First-principles data

PBE0-D3(BJ)//ωB97M-V run on gas-phase reaction Mg(iPr-amd)2 + H2O → Mg(OH)(iPr-amd) + HiPr-amd, iPr-amd: N,N'-diisopropylacetamidinato (remark: not checked against measurements; the saddle lies below the separated products; the reactants first form a complex; a lower saddle may have been missed; the barrier from the reactants' complex may be much higher) finished: activation enthalpy at 298 K (one step, from separated reactants) = -46.2 kJ/mol
r2SCAN+rVV10 run on P_S defect in a free-standing 2H-WS2 monolayer (remark: not checked against measurements) finished: formation energy when neutral (from black P and α-S) = 2.15 eV
DFT-r2SCAN run on threefold-coordinated Si atom (Si_3≡Si•) near the interface of La-doped HfO2/SiO2 on Si(001), interface 4 (lower Si(001) face in contact with SiO2), 0.7 Å into the Si (remark: one site in one model; one charge is only metastable; the same calculation in HSE06 failed its lab check) finished: transition level above valence band of Si (+1/0) = -0.11 eV, transition level above valence band of Si (0/-1) = 0.79 eV
DFT-PBEsol run on KC8 in Fddd, r2SCAN structure, axes a < b < c finished: ballistic conductance per area (across the (001) plane) = 0.0791 ×10¹⁵ S/m², ballistic conductance per area (across the (100) plane) = 0.491 ×10¹⁵ S/m², ballistic conductance per area (across the (010) plane) = 0.469 ×10¹⁵ S/m², ballistic conductance per area (across the (110) plane) = 0.471 ×10¹⁵ S/m², ballistic conductance per area (across the (101) plane) = 0.479 ×10¹⁵ S/m², ballistic conductance per area (across the (011) plane) = 0.437 ×10¹⁵ S/m²
LC-ωPBE-D3(BJ)/SMD//B3LYP-D4 run on attack of HF(aq) that breaks the Si–N bond of Si(NHSiH3)(NH2)2-NHSiH3 (a cluster representing silicon nitride), 1 M etchant, 3 more waters treated explicitly, associative channel, distinct from the lowest-lying path found (remark: this method missed its lab check; ωB97M-V's Si-N barriers are far below those from measured etch rates) finished: Gibbs energy barrier at 25 °C (largest rise from the reactants or any minimum reached first) = 61.7 kJ/mol
rev-vdW-DF2 on r2SCAN+rVV10 geometries run on amorphous hydrogenated silicon carbonitride (a-SiCN:H) containing 39 at.% hydrogen (Si36N22C28H54 model), reaction Si-H + HCl → Si-Cl + H2 of one molecule with one Si-H bond, local environment of one typical 1.49 Å bond: 1 H, 2 N and 1 C around the attacked Si, 1 Si on the leaving H (remark: barely checked against measurements; the glass is a bond-switching model; probably about 0.2 eV too low, to judge by coupled cluster on molecules) finished: transition-state energy (relative to the free gas and the empty glass) = 1.18 eV, activation barrier (from the molecule's lowest state beside the bond) = 1.44 eV
DFT-r2SCAN run on cubic Dy2O3, silicon at an interstitial site (Si_i) finished: distance from the Si atom to its nearest neighbour, O (charge +4) = 1.64 Å, distance from the Si atom to its nearest neighbour, O (charge +2) = 1.73 Å, distance from the Si atom to its nearest neighbour, O (charge 0) = 1.74 Å
r2SCAN+rVV10 run on amorphous Al2O3, reaction Al-O + H2S → Al-SH + H-O of one molecule with one Al-O bond, at one 1.88 Å bond picked for a low transition state and for a low product, with the attacked Al bonded to 5 O, and the leaving O to 3 Al at angles of 94° and 131° to the bond (remark: this method missed its lab check on reaction energies; a learned potential made the glass; other bonds change too; the search is unsure in glasses with a metal; the attacked bond doesn't fully break) finished: free energy of reaction (each gas at 1 bar, 25 °C) = 0.75 eV, free energy of reaction (each gas at 1 bar, 400 °C) = 1.41 eV, free energy of reaction (each gas at 1 bar, 900 °C) = 2.25 eV
ωB97M-V//r2SCAN+rVV10 run on α-cristobalite SiO2(101) with single silanols (one OH per surface Si) at 4.9 per nm², reaction O-AlMe2* + N2O → O-AlMe(OMe)* + N2 (oxidant's insertion; following O-H* + AlMe3 → O-AlMe2* + CH4; the grafted Al is bonded to one O and one OH of the surface), lateral cell area of 1.63 nm² (remark: not checked against measurements) finished: adsorption energy before reaction (negative if bound) = -0.33 eV, reaction energy (from the separated reactants to the separated products) = -4.12 eV, reaction energy (from the separated reactants to the adsorbed products, before desorption) = -4.26 eV, desorption energy of the gaseous product = 0.14 eV
RPBE run on Ta-terminated rock-salt TaN(111) / Al-terminated θ-CuAl2(110) junction, listed bottom to top, common cell with 7:3 surface unit cells, peak strain 1.6%, successive crystals' close-packed directions rotated 17° (remark: the same calculation in r2SCAN missed its lab check; an idealized interface; a lower structure may exist) finished: work of adhesion (between the lower TaN and the upper CuAl2) = 3.02 J/m²
transition-state theory on PBE0-D3(BJ) run on gas-phase reaction Hf(tBu)Cl3 → HfHCl3 + Me2C=CH2 (remark: not checked against measurements) finished: log10 of the high-pressure rate constant in s⁻¹ (200 °C) = -1.1, log10 of the high-pressure rate constant in s⁻¹ (300 °C) = 1.4, log10 of the high-pressure rate constant in s⁻¹ (400 °C) = 3.3
harmonic transition-state theory on optB88-vdW//rev-vdW-DF2 run on cleavage of chlorine from surface-bound MoO2Cl2, with MoO2Cl and Cl both staying adsorbed, on tetragonal MoSi2(112) terminated by silicon (remark: the same calculation in rev-vdW-DF2 missed its lab check on barriers; the surface itself rearranges) finished: log10 of the backward rate constant in s⁻¹ (300 °C, per site at unit coverages) = 1.7
harmonic transition-state theory on RPBE//rev-vdW-DF2 run on N2H4* + O* → NH2NH* + OH* on Ru(0001) predosed to 5.9 O per nm², lateral cell area: 1.02 nm² (remark: a lower minimum lies just before the saddle) finished: log10 of the forward rate constant in s⁻¹ (200 °C, per site at unit coverages) = 8.9, log10 of the forward rate constant in s⁻¹ (300 °C, per site at unit coverages) = 9.4, log10 of the forward rate constant in s⁻¹ (400 °C, per site at unit coverages) = 9.8
r2SCAN+rVV10 run on NF3 adsorbed on Si(100)-(2×1), with one Cl on each dimer atom, coverage 0.85 per nm², reacted: split into N (on Si) and 3 × F (on Si), 3 F-N bonds opened (remark: not checked against measurements; other products may be lower) finished: reactive adsorption energy from the gas (negative if exothermic) = -9.54 eV
DFT-r2SCAN run on glassy Ga2O3, O atom (bonded to 3 Ga; 3.65 Å from the defect) at interstitial H (charge -1; as H on metal; nearest metals Ga at 1.7 Å, Ga at 1.8 Å, Ga at 2.6 Å, Ga at 3.2 Å and Ga at 3.4 Å) (remark: not checked against measurements; a learned potential made the glass; usually not the lowest form at this charge; without the cell's charged background, about 0.2 eV higher per unit of positive charge; with the core hole its sign may differ) finished: initial-state O 1s binding-energy shift (relative to its element's mean in the defect-free film) = -0.32 eV, initial-state O 1s binding-energy shift (relative to the same atom without the defect) = -0.30 eV
ωB97X-D3(BJ) run on gaseous MoO(OSi(OH)(OSiH3)2)Cl3 finished: dipole moment = 2.68 D
optB88-vdW//rev-vdW-DF2 run on cyclo[CH2CH2CH2CH2CH2CH]_ads → cyclo[CH2CH2CH2CH2CHCH]_ads + H_ads at the nickel (111) surface (remark: not checked against measurements) finished: reaction energy (each species adsorbed separately) = -0.22 eV
HSE06-D3//r2SCAN+rVV10 run on EtOH adsorbed on bare Cu2O(111), coverage 0.81 per nm², intact finished: adsorption energy (negative if bound) = -1.39 eV
binary-encounter-Bethe (BEB) theory on Hartree-Fock orbitals with an ωB97M-V threshold run on gaseous CoMe, name: methylcobalt (remark: not checked against measurements; Hartree-Fock's electronic state may differ from DFT's) finished: peak total electron-impact ionization cross section = 6.40 Å², electron energy at the peak of the ionization cross section = 70 eV
r2SCAN+rVV10 run on In,Nb co-doped antipolar orthorhombic Pbca ZrO2 with 12.5% In and 12.5% Nb on the cation sites, cell and ions relaxed to zero stress, single Zr24In4Nb4O64 SQS cell finished: mean Bader charge of In = 2.03 e, mean Bader charge of Zr = 2.69 e, mean Bader charge of Nb = 2.88 e, mean Bader charge of O = -1.31 e
r2SCAN + T-matrix and Boltzmann transport run on GaN, chlorine substituting for nitrogen (Cl_N), charge state +2, free-carrier scattering neglected, defect concentration 1 × 10²⁰ cm⁻³, directionally averaged (remark: this method missed its lab check on dopants that give free carriers; the defect's scattering is probably a little low) finished: reduction of the lattice thermal conductivity at 300 K = 50 %, added thermal resistivity at 300 K = 4.2 m K/kW
r2SCAN-D4/SMD//B3LYP-D4 run on reaction in which peracetic acid oxidizes the Ge–Si bond of the SiGe model cluster Ge(SiH3)2F–SiH3 in water, explicit solvation by 3 extra waters, 1 molar etchant, oxidation in more than one elementary step (remark: this method missed its lab check) finished: Gibbs energy of the reactant complex relative to the separated reactants (25 °C) = 22.9 kJ/mol, Gibbs energy of the first transition state relative to the separated reactants (Si-O forms and H transfer, 25 °C) = 62.1 kJ/mol, Gibbs energy of the intermediate relative to the separated reactants (with the bond whole, 25 °C) = 57.0 kJ/mol, Gibbs energy of the second transition state relative to the separated reactants (Ge-O forms, Ge-Si breaks, O-O breaks and H transfer, 25 °C) = 46.4 kJ/mol, Gibbs energy of the product complex relative to the separated reactants (25 °C) = -414.1 kJ/mol
r2SCAN+rVV10 run on initially bare InP(110), after adsorbing 8.2 HBr per nm², 1.47 nm² cell (remark: a rebuilt layer, which a real surface needn't reach; from a provisional projection) finished: mean Br-In ICOHP (added Br bonded to 1 In) = -5.03 eV, mean Br-In bond order ICOBI (added Br bonded to 1 In) = 0.82
DFT-r2SCAN run on O-vacancy defect near the interface of an amorphous HfO2 film on amorphous InGaZn4O7, distance to interface 2 = 2.0 Å, in a-InGaZn4O7, nearest neighbors 1 × Ga, 1 × In, 2 × Zn (remark: one site in one model; shallow levels aren't counted; the defect moves or rebonds away from this site; includes a wider rearrangement of the stack; a lower structure may be missing) finished: stable charge across the gap of amorphous InGaZn4O7 = 2 e
HSE06-D3//r2SCAN+rVV10 run on CH4 adsorbed on an amorphous HfO2 surface carrying 6.7 F per nm², intact molecule, surface coverage 0.84 nm^-2 (remark: not checked against measurements; one small patch, and a learned potential made the glass; the surface is metastable, as it has a lower form) finished: adsorption energy (negative if bound) = -0.33 eV
TASK on r2SCAN+rVV10 geometries run on Al(001)/P4mm-PbTiO3(001)/Al(001) junction in short circuit, 17 cation planes thick, ending in PbO, fcc Al strained to fit the film, abrupt single-domain model (remark: not checked against measurements; sensitive to the k-mesh; a band edge is near the Fermi level in r2SCAN+rVV10, so carriers may spill into the film) finished: out-of-plane electric field in the film (negative if it opposes the polarization) = -1.5 MV/cm
B2GP-PLYP-D3(BJ)//ωB97X-D3(BJ) run on gas-phase dissociation Ga(CH2tBu)Cl2 → GaCl2 + CH2tBu (remark: not checked against measurements) finished: bond dissociation energy at 0 K = 3.16 eV
HSE06-D3(BJ)//r2SCAN+rVV10 run on clean Ge(111)-2x2, adatom model, neutral Si atom on Ge's site, lateral cell area of 1.66 nm² (remark: r2SCAN+rVV10 missed its lab check) finished: segregation energy from the sixth atomic layer to an adatom's place (negative if favourable) = 0.40 eV, segregation energy from the sixth atomic layer to the top atomic layer (a site that bears an adatom) (negative if favourable) = 0.17 eV, segregation energy from the sixth atomic layer to the top atomic layer (a threefold site) (negative if favourable) = 0.34 eV, segregation energy from the sixth atomic layer to the second atomic layer (negative if favourable) = -0.03 eV, segregation energy from the sixth atomic layer to the third atomic layer (negative if favourable) = -0.01 eV
r2SCAN+rVV10 run on clean TiN(100) surface after uptake of 22.4 O atoms/nm², A = 0.71 nm² per surface cell (remark: a rebuilt layer, which a real surface needn't reach; from a provisional projection; the slab may be too thin) finished: mean ICOHP of the intact back bonds to N before the modification (surface Ti bonded to 1 O of the added atoms) = -3.11 eV, mean ICOHP of the intact back bonds to N after the modification (surface Ti bonded to 1 O of the added atoms) = -3.14 eV
LAK on r2SCAN geometries run on low-density a-InGaZnO4 model with ρ = 4.75 g·cm⁻³, O atom (bonded to 1 In and 2 Ga at 1.82 to 2.26 Å), quenched, defect-free, sample ID 6 (remark: such values missed their lab check; a learned potential made the glass) finished: quadrupole coupling C_Q of ¹⁷O = 5.10 MHz
transition-state theory on HSE06-D3(BJ)//r2SCAN+rVV10 run on AlN(0001), with NH2 on three in four of the top Al atoms and NH3 on the rest, carrying the product of N-H* + Mo(NtBu)2(NMe2)2 → N-Mo(NtBu)2(NMe2)* + HNMe2, reaction Mo(NtBu)2(NMe2)* + H2 → MoH(NtBu)2* + HNMe2, 10 Pa gas pressure, 1.00 nm² cell (remark: not checked against measurements; the adsorbed and transition states count from slightly different forms of the surface; the polar slab has an unscreened field; the precursor's own reaction is doubtful; the reference surface relaxed to a lower form) finished: log10 of the net rate per site in s⁻¹, ignoring competing reactions (150 °C) = -17.7, log10 of the net rate per site in s⁻¹, ignoring competing reactions (250 °C) = -13.8, log10 of the net rate per site in s⁻¹, ignoring competing reactions (350 °C) = -11.2, log10 of the net rate per site in s⁻¹, ignoring competing reactions (450 °C) = -9.3
RPBE//rev-vdW-DF2 run on loss of one H atom from adsorbed CH3C(C)CH2 to the surface, forming CH3C(C)CH* and H*, on Al-terminated RuAl(100) finished: activation barrier from the adsorbed reactant = 1.38 eV